First-principles data

## PtLiAgSb (space group No. 216), at the lattice parameters of PtPdAgSb
DFT (r2SCAN) results
remark: without LO-TO splitting
highest zone-center phonon: 286 cm⁻¹

## RbVBr6 (space group No. 12), at the lattice parameters of CsVBr6
DD-r2SCANH results
calculated band gap: 1.45 eV

## ZrNbGaC (space group No. 187)
PET-MAD-S 1.6 (machine-learned potential) results
volume: 15.7 Å³ per atom

## MgZrTeO6 (space group No. 149), biaxial ε_∥ = +3%, (11-20) plane
DFT-PBEsol results
remark: without LO-TO splitting
highest zone-center phonon: 646 cm⁻¹

## Ga3AlBP5 (space group No. 160), uniaxial strain ε = -0.75% along [11-20]
hybrid DFT (HSE06) results
lowest optical phonon at the zone centre (negative if imaginary): 64.67 cm⁻¹

## RbScHgBr6 (space group No. 149)
MACE-MPA-0 (machine-learned potential) results
lowest optical phonon at the zone centre (negative if imaginary): 18.72 cm⁻¹

## RbNaLi2Te2 (space group No. 99)
DFT (r2SCAN) results
volume: 30.5 Å³ per atom

## BeAl2Te3Se (space group P1)
r2SCAN+rVV10 results
remark: doubtful
hole mass (harmonic mean over directions): 0.361 m_e

## Si4C3Ge (space group No. 215), biaxial ε_∥ = +3%, (001) plane
DFT (r2SCAN) results
remark: doubtful: the k-mesh, or the interpolation on it, may be too coarse
density of states within about 0.2 eV of the Fermi level: 0.104 states/eV per atom

## Y2HfInN (space group P4/mmm)
rev-vdW-DF2 results
volume: 20.4 Å³ per atom

## BiGaTe3 (space group No. 36)
r2SCAN+D3(BJ) results
volume: 34.8 Å³ per atom

## La2ScGa2 (space group Immm)
DFT-PBEsol results
volume: 25.6 Å³ per atom

## InGa2N3 (space group No. 156), at the lattice parameters of InAl2N3
DFT (LDA) results
calculated band gap: 0.74 eV

## TaRh (space group No. 63)
DFT (r2SCAN) results
density of states within about 0.2 eV of the Fermi level: 0.661 states/eV per atom
mean Fermi velocity: 3.905 10⁵ m/s
Drude plasma energy (mean over directions): 4.465 eV
resistivity times mean free path, ρλ (mean over directions): 11.75 10⁻¹⁶ Ω m²

## AuIn3P2Te2 (space group No. 115)
DFT (LDA) results
volume: 28.2 Å³ per atom

## wurtzite GaP (space group P63mc)
DFT (r2SCAN) results
longitudinal speed of sound in a polycrystal: 6.331 km/s
transverse speed of sound in a polycrystal: 3.750 km/s
elastic Debye temperature: 453.9 K
observed: GaP (F-43m): longitudinal speed of sound 6.33 km/s, transverse speed of sound 3.75 km/s; GaP (sphalerite, F-43m): Debye temperature 446 K

## MgSnO3 (space group No. 11), uniaxial strain ε = -1.6% along [010]
hybrid DFT (HSE06) results
longest distance from Sn to its first shell of neighbours: 2.153 Å
mean transverse strain: 0.433 %

## Hg4ZnS4Te (space group No. 44)
DFT (r2SCAN) results
lattice constant a: 4.194 Å
lattice constant b: 4.198 Å
lattice constant c: 29.86 Å
density: 7.097 g/cm³
mean distance to the nearest neighbour: 2.540 Å

## Mg2Hg2ZnS5 (space group No. 119)
DFT (r2SCAN) results
formation energy: -0.94 eV per atom

## BaSrAuP (space group No. 216)
DFT (r2SCAN) results
electron effective mass: 0.17 electron masses

## RbPtO6Cl (space group P312)
DFT-PBEsol results
calculated band gap: 1.59 eV

## NiZn2Si (space group No. 139)
MACE-MPA-0 (machine-learned potential) results
remark: without LO-TO splitting
highest zone-center phonon: 245 cm⁻¹

## AlGa3N3As (space group No. 8)
DFT-PBEsol results
density of states within about 0.2 eV of the Fermi level: 0.081 states/eV per atom

## Sr2Zn3Al5 (space group P-4m2)
DFT-PBEsol results
remark: doubtful
density of states within about 0.2 eV of the Fermi level: 0.314 states/eV per atom

## CaZrIr (space group P4/nmm)
PET-OMat-S (machine-learned potential) results
bulk modulus: 66 GPa

## GaIn3As2PSb (space group No. 8)
r2SCAN+rVV10 results
remark: doubtful: the gap is so narrow that the bands may be crossed or inverted
calculated band gap: 0.13 eV

## CoNi2Ga3 (space group P4/mmm), at 4 GPa
DFT-PBEsol results
remark: without LO-TO splitting
highest zone-center phonon: 248 cm⁻¹

## GaAl6As7 (space group No. 160)
PET-OMat-S (machine-learned potential) results
volume: 23.6 Å³ per atom

## Al4AsO3 (space group I4/mmm)
SevenNet-0 (machine-learned potential) results
formation energy: -1.04 eV per atom

## NaRuF6 (space group R-3), +1% biaxial strain in the (0001) plane
r2SCANh results
magnetic moment: 0.38 μB per atom

## Y2Ag2TeSSe2 (space group Cm)
DFT (r2SCAN) results
mean distance from S to its 5 nearest neighbours: 2.726 Å
mean distance from Te to its 5 nearest neighbours: 2.961 Å

## KTlI2 (space group No. 160)
SG4 results
volume: 43.1 Å³ per atom